Formula	Symmetry	Theory	Remark	Heat of formation [eV per atom]
monoclinic In$_2$GaP$_3$	C2/m	HSE06	doubtful: it includes the strain energy of another functional's geometry	-0.01